DFT results

| Crystal | Symmetry | System | Method | Remark | vF (Fermi-surface average) [×10⁵ m/s] |
|---|---|---|---|---|---|
| Al2Ag3La | P6/mmm | r2SCAN-relaxed structure | DFT (r2SCAN) | - | 5.86 |
| Sn4As3 | R-3m | r2SCAN structure | DFT-PBEsol | without dispersion, so weakly bound layers or chains may lie too far apart | 9.35 |
| Sn4Rh6B | P63/mmc | r2SCAN-relaxed structure | DFT-PBEsol | - | 4.41 |
| Ta3Sb | Pm-3n | r2SCAN structure | LAK | - | 4.07 |
| AlY3C3 | Pmma | structure optimized with r2SCAN, axes chosen so that c > a > b | DFT (r2SCAN) | without dispersion, so weakly bound layers or chains may lie too far apart | 5.27 |
| La2Li2Ge3 | Cmcm | r2SCAN cell and atomic positions, with b > c > a | DFT-PBEsol | - | 3.99 |
| YAl | Pm-3m | r2SCAN structure | r2SCAN + SOC | - | 6.64 |
| RhScSi2 | Pnma | structure optimized with r2SCAN, axes chosen so that c > a > b | DFT-PBEsol | - | 4.80 |
| RuHfSi | Ima2 | DFT-r2SCAN optimised structure, c0 < a0 < b0 | DFT (r2SCAN) | - | 3.81 |
| Ba2NaO | Cmme | r2SCAN cell and atomic positions, with b > c > a | DFT (r2SCAN) | without dispersion, so weakly bound layers or chains may lie too far apart | 4.64 |
| krutaite (copper diselenide) | - | r2SCAN-relaxed structure | DFT-PBEsol | - | 4.42 |
| RhLaGe3 | I4mm | r2SCAN-relaxed structure | r2SCAN + SOC | - | 6.46 |